Computed values

DFT-r2SCAN gives an O atom (bonded to 3 Ga; 2.42 Å from the defect) at an O vacancy holding two H (charge 0; as two H on metals; the missing O was bonded to 1 In, 1 Ga and 1 Zn; nearest metals Zn at 2.6 Å, In at 2.6 Å, Ga at 2.7 Å, Zn at 2.9 Å and Zn at 3.2 Å) in reduced-density amorphous InGaZnO4 (ρ = 5.53 g cm⁻³) (remark: not checked against measurements; a learned potential made the glass; with the core hole its sign may differ) an O 1s BE shift (initial state only) vs. mean O BE of the defect-free film of 0.28 eV and an O 1s BE shift (initial state only, same atom, defective minus pristine) of -0.12 eV.